Calculated properties

Formula & Symmetry & Theory & Result \\
\hline
HfInCuS4 & Imma & r2SCAN shifted to the HSE06 gap & refractive index n along [100] at λ = 589 nm 3.24; refractive index nb at 589 nm 3.51; refractive index for 589 nm light polarised parallel to the c-axis 3.19 \\
VCrRbI6 & P312 & r2SCAN+U+rVV10 shifted to the HSE06 gap & refractive index at 589 nm (E ⊥ c) 1.93; refractive index for 589 nm light polarised parallel to the c-axis 2.10 \\